Ca2Fe3O8 (C2), species: O2, start: crystal / r2SCAN meta-GGA / first-step weight loss due to O2 release: 2.8 %
TlLaO3 (P2_1/m) / r2SCAN meta-GGA / first-step weight loss due to O2 release: 2.0 %
K4PbO4 (Cmcm) / r2SCAN meta-GGA / first-step weight loss due to O2 release: 3.7 %
Cs2K3TlO4 (P2_1/m) / r2SCAN meta-GGA / first-step weight loss due to O2 release: 1.2 %
BaPtO3 (barium platinate) (P6_3/mmc) / r2SCAN meta-GGA / first-step weight loss due to O2 release: 3.2 %
NaLiNi2O4 (C2/m) / r2SCAN+U / first-step weight loss due to O2 release: 3.8 %
double perovskite Ba2YBiO6 / r2SCAN meta-GGA / first-step weight loss due to O2 release: 2.4 %
K2PbO3 (Cmc21) / r2SCAN meta-GGA / first-step weight loss due to O2 release: 3.2 %
tetragonal SrZrO3 (I4/mcm) / r2SCAN meta-GGA / first-step weight loss due to O2 release: 18.8 %
Tl2Ra2O5 (Pbam) / r2SCAN meta-GGA / first-step weight loss due to O2 release: 1.1 %
Ba2RhO4 (I4/mmm) / r2SCAN meta-GGA / first-step weight loss due to O2 release: 1.3 %
BaSr3Fe4O11 (Cmmm) / r2SCAN+U / first-step weight loss due to O2 release: 1.9 %
Na3CaBiO5 (P-1) / r2SCAN meta-GGA / first-step weight loss due to O2 release: 2.0 %
Cs3MnO4 (P21/m) / a search for the first decomposition (r2SCAN+U), in part estimated by learned potentials / first-step weight loss due to O2 release: 3.1 %
Cs2Pb2O5 (C2/m) / r2SCAN meta-GGA / first-step weight loss due to O2 release: 0.9 %
Cs2RbCrO4 (P2_1) / r2SCAN+U / first-step weight loss due to O2 release: 1.4 %
Na3MnO4 (Pmn2_1) / r2SCAN+U / first-step weight loss due to O2 release: 4.3 %
Ca4BiO(BO3)3 (Cm) / r2SCAN meta-GGA / first-step weight loss due to O2 release: 2.6 %
TlRa2PaO6 (P6_3mc) / r2SCAN meta-GGA / first-step weight loss due to O2 release: 0.8 %
K2TlYO4 (P2/m) / r2SCAN meta-GGA / first-step weight loss due to O2 release: 3.7 %
KBa2OsO6 (P2_1/c) / r2SCAN meta-GGA / first-step weight loss due to O2 release: 1.3 %